Simulation summary

Formula, Space group, Case, Theory, Remark, Result
VTiSi4, F222, -, PBE, -, average DOS within approximately ±0.2 eV of the Fermi level 0.334 states/eV per atom
La2Ti2O7, Fd-3m, on the lattice of La2Zr2O7, LDA, doubtful, reciprocal of the direction-averaged inverse hole effective mass 0.667 m_0
CAsH6F, -, atomically thin sheet, HSEsol, -, calculated lowest direct band-gap energy E_dir 5.782 eV
Mg2CdZn3O6, P3m1, -, rSCAN, -, reciprocal of the direction-averaged inverse hole effective mass 1.208 m_0
calcium bromide, Pnnm, on the lattice of CaCl2, r2SCAN+D4, without LO-TO splitting, maximum zone-center phonon frequency (no LO-TO splitting) 255 cm^-1
Pb6S5Se, P-3m1, -, RPBE, -, calculated E_g 0.60 eV
InAlO3, R3c, on the lattice of BiAlO3, PBE, -, reciprocal of the direction-averaged inverse hole effective mass 2.829 m_0
SnHfO4, Cmmm, -, PET-OMat-S+D3(BJ) (machine-learned potential), without LO-TO splitting, maximum zone-center phonon frequency (no LO-TO splitting) 754 cm^-1